DFT results

Within transition-state theory on optB88-vdW//r2SCAN+rVV10, the reaction [C4H9S]* + Hf(NEtMe)4 → NEtMe* + [C4H9S]Hf(NEtMe)3 (Hf(NEtMe)4 = tetrakis(ethylmethylamido)hafnium) at a full inhibitor layer of butanethiol (bound by BuSH → C4H9S* + ½ H2; 6.1 per nm²) on clean tungsten (110) surface (1.48 nm² supercell, gas pressure 10 Pa) (remark: not checked against measurements; an inhibitor lifts off the surface, over an unknown barrier; from a constrained structure, not a true saddle; the final products' energy is unknown; with estimated vibrations) is found to have a log10 of the net rate per site in s⁻¹, ignoring competing reactions (150 °C) of -108.3, a log10 of the net rate per site in s⁻¹, ignoring competing reactions (250 °C) of -89.0 and a log10 of the net rate per site in s⁻¹, ignoring competing reactions (350 °C) of -75.8.

Within transition-state theory on HSE06-D3(BJ)//r2SCAN+rVV10, H2 adsorbed on Si(100)-(2×1), with one H on each dimer atom, carrying the product of Si-H* + Ru(cymene)(chd) → Si-Ru(cymene)(chd·H)* (1.18 nm² cell, gas at 10 Pa) (remark: not checked against measurements; the precursor's own reaction is doubtful) is found to have a log10 of the equilibrium fractional coverage by the intact molecule, ignoring reactions (250 °C) of -6.7.

Within r2SCAN+rVV10, (1-ethyl-1,4-cyclohexadiene)(ethylbenzene)ruthenium adsorbed on bare Cu(111) (1.48 nm² cell) is found to have a shortest distance from the molecule's H to the surface's Cu of 1.99 Å and a net Bader charge of the adsorbed molecule of 0.04 e.

The reaction Mo(CO)2(NO)* + H2 → Mo(CO)(NO)(H2)* + CO on Cu2O(100) with 5.6 bridging OH per nm² (a model of copper's native oxide), carrying the product of O-H* + Mo(MeCp)(CO)2(NO) → O-Mo(CO)2(NO)* + MeCpH (1.43 nm² cell) was studied in r2SCAN+rVV10 (remark: the reference surface relaxed to a lower form; the surface rearranged as it relaxed), where its length of the new Mo-H bond in the product equals 1.78 Å.

The reaction C3H8ClSi* → CH2* + C2H6ClSi* at a full inhibitor layer of chlorotrimethylsilane (bound by SiMe3Cl → SiC3H8Cl* + ½ H2; 2.5 per nm²) on clean ruthenium (0001) surface (simulation cell cross-section 1.57 nm²) was studied in r2SCAN+rVV10 (remark: some of the layer's molecules broke further as it was packed), where its Bader charge of the reacting Ru atom at the transition state equals -0.03 e, its Bader charge of the reacting Si atom at the transition state equals 2.79 e and its Bader charge of the reacting C atom at the transition state equals -1.09 e.

Within HSE06-D3(BJ)//r2SCAN+rVV10, the reaction Ru(tmm)(CO)3 → Ru(tmm)(CO)2* + CO (Ru(tmm)(CO)3 = tricarbonyl(trimethylenemethane)ruthenium) on β-Si3N4(0001) with 6.0 Si-H and 6.0 NH per nm² (1.50 nm² cell) (remark: r2SCAN+rVV10 missed its lab check on barriers; from a constrained structure, not a true saddle) is found to have an activation barrier (from the adsorbed state) of 1.44 eV and a transition-state energy (relative to the separated reactants) of 0.81 eV.

Within transition-state theory on rev-vdW-DF2//r2SCAN+rVV10, the reaction O-H* + MoF6 → O-MoF5* + HF at a full inhibitor layer of ethanol (bound by EtOH + OH* → C2H5O* + H2O; 5.4 per nm²), less one molecule per cell, on amorphous Al$_{2}$O$_{3}$ with 7.2 OH/nm² (1.11 nm² supercell, gas pressure 10 Pa) (remark: not checked against measurements; one patch of a glass that a learned potential made; the slab has a lower form; with estimated vibrations) is found to have a log10 of the net rate per site in s⁻¹, ignoring competing reactions (250 °C) of -7.5, a log10 of the net rate per site in s⁻¹, ignoring competing reactions (400 °C) of -6.0 and a log10 of the net rate per site in s⁻¹, ignoring competing reactions (550 °C) of -5.0.

Within optB88-vdW//r2SCAN+rVV10, the reaction C2F3O* + H2 → C2HF3O + H* at a full inhibitor layer of CF3COOH (bound by CF3COOH → C2OF3* + O* + ½ H2; 3.9 per nm²) on clean molybdenum (110) surface (simulation cell cross-section 1.54 nm²) (remark: r2SCAN+rVV10 missed its lab check on layers' densities and losses; a lower path may exist) is found to have a transition-state energy (relative to the separated reactants) of 0.32 eV and a largest barrier from a minimum on the path itself of 0.10 eV.